{"compound": "Mo2TiSe6", "space_group": "#156", "method": "HSE06+D3(BJ)", "theoretical band gap [eV]": 0.00}
{"compound": "Sc3As2S", "space_group": "#71", "method": "N12-SX", "theoretical band gap [eV]": 0.00}
{"compound": "SrCaSb", "space_group": "#139", "method": "r²SCAN", "density [g/cm³]": 3.975, "mean distance to the nearest neighbour [Å]": 3.233, "lattice constant a [Å]": 4.918, "lattice constant c [Å]": 17.23, "mean distance from the Sr site to its 12 nearest neighbours [Å]": 3.619}
{"compound": "SnRhTiLi", "space_group": "#216", "method": "LDA", "remark": "without LO-TO splitting", "highest zone-center phonon frequency [cm-1]": 418}
{"compound": "Rb2TeSOF4", "space_group": "#8", "method": "LDA", "theoretical band gap [eV]": 1.89}
{"compound": "Ti2Si5C7", "space_group": "#160", "method": "PET-OMat-S+D3(BJ) (machine-learned potential)", "bulk modulus [GPa]": 196}
{"compound": "MoRuNi2", "space_group": "I4/mmm", "method": "TM", "volume [Å³/atom]": 12.4}
{"compound": "AlWO4", "space_group": "#65", "system": "-1% biaxial strain in the (001) plane", "method": "PET-OMAD-S (machine-learned potential)", "energy relative to the unstrained cell [meV/atom]": 3.204, "mean in-plane stress, positive in tension [GPa]": -5.210}
{"compound": "yttrium dicarbide (YC2)", "space_group": "#12", "method": "N12", "density of states within about 0.2 eV of the Fermi level [states/eV per atom]": 0.115}
{"compound": "AcF2I", "space_group": "P-3m1", "system": "-0.8% uniaxial strain along [1-100]", "method": "LDA", "theoretical band gap [eV]": 4.14}
{"compound": "GaAl2CuLa", "space_group": "#107", "system": "+3% biaxial strain in the (001) plane", "method": "r²SCAN", "lattice constant a [Å]": 4.368, "lattice constant c [Å]": 10.44, "density [g/cm³]": 5.439, "mean distance to the nearest neighbour [Å]": 2.607, "shortest distance from Al to its first shell of neighbours [Å]": 2.473, "longest distance from Al to its first shell of neighbours [Å]": 3.088}
{"compound": "orthorhombic yttrium indate", "system": "-1.5% biaxial strain in the (001) plane", "method": "r²SCAN", "energy relative to the unstrained cell [meV/atom]": 5.160, "mean in-plane stress, positive in tension [GPa]": -4.336}
{"compound": "ZnMgS2", "space_group": "#160", "method": "AFQMC", "cohesive energy [eV/atom]": 3.592}
{"compound": "Al2GaIn5O12", "space_group": "#1", "system": "+3% biaxial strain in the (100) plane", "method": "r²SCAN", "energy relative to the unstrained cell [meV/atom]": 15.43, "mean in-plane stress, positive in tension [GPa]": 6.824}
{"compound": "ZnMg4S4Se", "space_group": "#160", "method": "GGA-PBEsol", "formation energy [eV/atom]": -1.27}
{"compound": "Fr2WOCl5", "space_group": "I4mm", "system": "+3% biaxial strain in the (001) plane, other dimensions held", "method": "HSE", "theoretical band gap [eV]": 0.00}
{"compound": "SnHgAg2S2TeSe", "space_group": "#8", "method": "MACE-MPA-0+D3(BJ) (machine-learned potential)", "formation energy [eV/atom]": -0.20}
{"compound": "V3WZr2", "space_group": "#166", "method": "PET-OMat-S (machine-learned potential)", "bulk modulus [GPa]": 135}
{"compound": "Pd2TlRbCs2S4", "space_group": "#8", "system": "+2.25% shear strain between [001] and [010]", "method": "r²SCAN", "static dielectric constant": 12.8}
{"compound": "Y4Te5Se3", "space_group": "#42", "method": "optPBE-vdW", "remark": "doubtful: the cell and its end members may not have kept one structure", "energy of mixing from YTe2 and YSe2 in the P4/nmm structure [meV/atom]": 31.78}
{"compound": "SnGe3", "space_group": "#166", "system": "+2% uniaxial strain along [11-20]", "method": "HSE", "theoretical band gap [eV]": 0.00}
{"compound": "MoNbZrP3", "space_group": "#146", "method": "r²SCAN", "formation energy [eV/atom]": -1.04}
{"compound": "TiCs2Br5I", "space_group": "#107", "system": "-1% biaxial strain in the (110) plane", "method": "GGA-PBEsol", "remark": "doubtful", "static dielectric constant": 8.9}
{"compound": "IrNaS2", "space_group": "#164", "method": "PET-OMAD-S (machine-learned potential)", "shear modulus (Hill average) [GPa]": 38.55, "Young's modulus (Hill average) [GPa]": 98.56, "elastic constant C11 [GPa]": 170.7, "elastic constant C12 [GPa]": 58.15, "elastic constant C13 [GPa]": 36.76, "elastic constant C33 [GPa]": 95.77}